compound, symmetry, case, theory, result, measured
tetragonal As₂Li₂MgZn, "P-4m2, #115", -, r2SCAN meta-GGA, ΔH_f -0.75 eV per atom, -
15R-SZn, "R3m, #160", -, Boltzmann equation in r2SCAN, "r2SCAN BTE coherent share of κ_lat at 300 K 1.27 %; ratio of largest to smallest principal lattice thermal conductivity at 300 K from the phonon Boltzmann equation at the r²SCAN level 1.01; lowest directional κ_L at 300 K (r2SCAN, phonon BTE) 32.51 W/m·K; mean relative phonon linewidth at 300 K (BTE, r2SCAN) 1.81 %; lattice thermal conductivity (κ_xx + κ_yy + κ_zz)/3 at 300 K (r2SCAN, BTE) 32.60 W/m·K; isotropically averaged lattice contribution to the thermal conductivity for a crystallite size of 20 nm at 300 K (DFT, r2SCAN) 4.1 W/m·K", "SZn (phase not stated): thermal conductivity = 27 W/(m K) (polycrystal, CVD, multispectral grade)"
(SF3)(BF4), P-4, element: S, BSE on r2SCAN, BSE core-exciton binding energy of the first S K-edge peak 8.0 eV; linear dichroism at the S 1s absorption edge 0.94 Mb, -
Hf7C5Cl4, P3m1, -, r2SCAN meta-GGA, energy width of the hyperbolic regime 0.14 eV; chroma in the L*a*b* color space 4; CIE 1976 lightness (L*) 61; a* -2; color coordinate b* -3; plasma energy (minimum over polarisation directions) 0.17 eV, -
monoclinic BCCuF₄O₂, "C2, #5", -, r2SCAN+U+rVV10, magnetic moment 0.00 μ_B/atom, -
orthorhombic Ac₂S₂Te₃(0 1 0) slab, "Cmmm, #65", -, r2SCAN meta-GGA, workfunction 4.95 eV, -
monoclinic Cs₃CuSe₄Si, "Cm, #8", -, r2SCAN meta-GGA, calculated smallest valence-to-conduction band separation at the same k-point 1.94 eV, -
orthorhombic NaO₃₂ScTi₁₅, "Pmm2, #25", -, B3LYP, ΔH_f -3.30 eV per atom, -